Q: What does PET-OMAD-S (machine-learned potential) give for hexagonal Ti2NbC2Si [P6_3mc]?
A: The energy of formation is -0.84 eV/atom.

Q: What does PBEsol+D3(BJ) give for rhombohedral NaKO [R3m] (remark: doubtful: it includes the strain energy of another functional's geometry)?
A: The energy of formation is -1.21 eV/atom.

Task: estimate the r²SCAN result for Ca2PdCu [Fm-3m].
Answer: energy of formation -0.34 eV/atom

Task: estimate the WC result for triclinic Cs2Bi2O5 [P1].
Answer: energy of formation -1.27 eV/atom

Q: What does PET-OMat-S (machine-learned potential) give for tetragonal SrLa2Cu [P4mm]?
A: The energy of formation is -0.01 eV/atom.

Task: estimate the r2SCAN+D3(BJ) result for monoclinic Sc2Te2O6ClF [Pm] (remark: doubtful: it includes the strain energy of another functional's geometry).
Answer: energy of formation -2.34 eV/atom

Q: What does vdW-DF-cx give for orthorhombic SrCa3Te4 [Cmmm]?
A: The energy of formation is -1.72 eV/atom.

Task: estimate the r²SCAN result for cubic ZrCo3B [Pm-3m].
Answer: energy of formation -0.28 eV/atom

Q: What does GGA-PBEsol give for orthorhombic Hf2SnSiO8 [Cmm2]?
A: The energy of formation is -2.78 eV/atom.

Q: What does RPA@r2SCAN give for rhombohedral Ca2Pd3Al [R-3m]?
A: The energy of formation is -0.79 eV/atom.

Task: estimate the r2SCAN+SOC result for Cs4TlI4Cl [I4].
Answer: energy of formation -1.73 eV/atom

Task: estimate the GGA-PBEsol result for hexagonal La2AgNiSb2 [P-6m2].
Answer: energy of formation -0.80 eV/atom